Computed values

We ran HSE06 on r²SCAN geometries on an O atom (bonded to 3 In and 1 Ga; 3.11 Å from the defect) at interstitial H (charge +1; as a hydroxyl; nearest metals In at 2.5 Å, In at 2.5 Å, Ga at 2.5 Å, Ga at 2.5 Å and In at 2.9 Å) in amorphous phase of In-Ga-Zn-O with 2:1:1 cation stoichiometry (remark: such values missed their lab check; a learned potential made the glass) and found that its ¹⁷O QCC (C_Q) is -2.62 MHz. We ran HSE06 hybrid DFT on a Se–S defect pair (Se_{Si}–S_{Si}) in diamond cubic Si (spin state with total moment 0 μB for defect charge +2 and 1 μB for defect charge +1) and found that its trap level E_t − E_v (+2/+1) is 0.78 eV and its trap depth E_c − E_t (+2/+1) is 0.36 eV. When interstitial O near the interface of Al2O3 on Al0.25Ga0.75N(0001) (0.5 Å into the Al0.25Ga0.75N from interface 1, the Ga face, (0001), of Al0.25Ga0.75N against Al2O3, bonded to 1 Al + 3 Ga at charge +2, bonded to 1 Al + 2 Ga at charge -2) is calculated with HSE06 hybrid DFT (remark: one site in one model; includes a wider rearrangement of the stack; the defect moves or rebonds away from this site; this method missed its lab check), the (+1/0) charge transition level above the VBM of amorphous Al₂O₃ is 1.53 eV and the conduction band minimum of amorphous Al₂O₃ minus the (+1/0) charge transition level is 3.91 eV. When a surface O atom (bonded to H and Al, and to Zr of the adsorbate; 0.1 Å below the adsorbate-free surface's top heavy atom) beside the adsorbed product of the step O-H* + ZrCp(NMe2)3 → O-Zr(C5H5)(NMe2)2* + HNMe2 on hydroxylated α-Al₂O₃(0001) surface with 5.1 terminal and 5.1 bridging OH groups per nm² (coverage = 0.73/nm2) is calculated with r²SCAN on r²SCAN+rVV10 geometries (remark: the product may have lower forms), the ground-state Bader charge of O is -1.42 e and the Bader charge on O in the core-hole state, including the charge of the hole is -0.87 e. We ran r2SCAN meta-GGA on an O vacancy with one H 2.4 Å away (charge 0; as H on metal; the missing O was bonded to 2 In and 1 Zn; the metals nearest to the vacant site are In at 1.8 Å, Zn at 1.8 Å, In at 2.4 Å, In at 3.1 Å and Zn at 3.7 Å) in a-InZnO (In:Zn = 1:2) (remark: not checked against measurements; a learned potential made the glass; this form is never the stable one in HSE06) and found that its In, Ga and H hyperfine-induced ESR width (SD of the full spectrum about its centre) is 275.6 mT, its second-moment width √M_2 of the full In, Ga and H ESR hyperfine envelope omitting the nucleus with the largest share of M_2 is 7.6 mT and its normalized participation ratio of the spin density (~160-atom cell) is 0.061. When a Si vacancy near the interface of HfSiO4 on Si(001) (1.8 Å into the Si from interface 1, the upper (001) face of Si against HfSiO4, at a site bonded to 4 Si, Fermi level at the VBM of Si, against Si) is calculated with HISS (remark: one site in one model; the defect moves or rebonds away from this site; not converged with the cell's size; not checked against measurements), the E_f (q = -2) is 5.61 eV. We ran DD-r²SCAN on Mg on Si's site next to Mg on Si's site in beta-Si3N4 (P63/m) (in its lowest form at each charge) (remark: the pair may not be bound; the supercell may bias an open shell's anisotropy; not checked against measurements) and found that its min eig(P_ij), elastic dipole tensor, q = -3, E_F − E_VBM = 0 (positive for expansion) is 25.6 eV, its middle of the three eigenvalues of the elastic dipole P, charge state q = -3, Fermi level pinned at the VBM, P > 0 for expansion is 35.8 eV and its most positive principal value of the elastic dipole tensor for charge state -3, Fermi level pinned at the VBM (positive for an expansive defect) is 38.9 eV. We ran spin-polarized r²SCAN+rVV10 on geometries relaxed without spin on a shorted capacitor of polar (Pca21) Hf0.5Zr0.5O2 (001) between Hf-ended HfN(111) electrodes (8 cation planes thick, ordered alloy, rock-salt HfN strained to fit the film, abrupt single-domain model, polarization counted from cubic fluorite) (remark: the same calculation in HSE06 missed its lab check; the electrode is strained by up to 5.3%; the film became distorted at an interface) and found that its electron Schottky barrier height with polarization pointing toward the interface is 0.41 eV. We ran r²SCAN+rVV10 on the reaction Sn* + 4 F* + 4 Ga(NMe2)3(g) → Sn vacancy + Sn(NMe2)4(g) + 4 GaF(NMe2)2(g) at a top Sn atom (originally bonded to 5 O and 1 F) on rutile SnO₂(110) fluorinated to a coverage of 9.3 F atoms/nm² (1.29 nm² supercell) (remark: this method missed its lab check on which materials etch; sensitive to the slab's thickness) and found that its overall ΔE per removed atom is 5.40 eV. We ran r²SCAN on HSE06 geometries on an Ag atom occupying a Ga lattice site in β-Ga₂O₃ (charge 0, spin 1, on the Ga site with 6 O at a mean 2.00 Å, about Cs symmetry, nucleus: Ga with 4 O at 1.83 to 1.86 Å, 3.36 Å from the atom with the most spin, mean of 2 alike) and found that its ⁶⁹Ga quadrupolar coupling constant C_Q is 12.8 MHz and its site spin magnetisation (Voronoi-cell integration) is 0.002 electrons. When the gas-phase silylation Rh(Me-amd)(CO)2 + SiH4 → Rh(SiH3)(CO)2 + HMe-amd (HMe-amd: N,N'-dimethylacetamidine, Me-amd: N,N'-dimethylacetamidinate) is calculated with ωB97M-V//ωB97X-D3(BJ) (remark: not checked against measurements; DFT didn't confirm the whole path; the saddle lies below the separated products; part of the path wasn't followed, so the barrier may be higher), the enthalpy of the singlet transition state relative to the separated reactants at 298 K is 66.1 kJ/mol. When a shorted capacitor of wurtzite Ga0.67Sc0.33N (0001) between Rh-ended RhAl(001) electrodes (8 cation planes thick, ordered alloy with zigzag chains of the rarer cation, CsCl-type RhAl strained to fit the film, abrupt single-domain model) is calculated with RPBE on r²SCAN+rVV10 geometries (remark: the same calculation in r2SCAN+rVV10 missed its lab check; includes any change in the interface's bonding), the ΔΦ_B for electrons (P away from electrode − P toward electrode) is 0.47 eV.